Simulation summary

Task: estimate the r²SCAN ΔSCF on r²SCAN+rVV10 geometries result for an Al atom (in AlBr2; bonded to 2 Br, and to 3 O of the surface) of the adsorbed product of the step O-H* + AlBr3 → O-AlBr2* + HBr on hydroxylated α-Al2O3(0001) slab carrying 15.3 bridging OH groups per square nanometer of surface (adsorbed at an areal density of 0.73/nm²) (remark: not checked against measurements; the product may have lower forms).
Answer: core-level Al 2p3/2 binding-energy shift (relative to Al bonded to 3 Br in gaseous AlBr3) -3.64 eV, initial-state part of the Al 2p3/2 shift (relative to Al bonded to 3 Br in gaseous AlBr3) -2.93 eV and final-state (screening) part of the Al 2p3/2 shift (relative to Al bonded to 3 Br in gaseous AlBr3) -0.71 eV